Compound & Space group & Theory & Result \\
\hline
Hf$_5$Sn$_7$O$_{24}$ (hafnium tin oxide) & No. 1 & r²SCAN+rVV10 for the defects, against the other code's G0W0 band edges & p-type pinning energy E$_{pin}$(p) − E$_{VBM}$(G₀W₀) 1.47 eV \\
Ga$_{11}$Ge$_2$In$_{12}$P$_{23}$ & No. 25 & r²SCANh & magnetic moment 0.0 μB/atom \\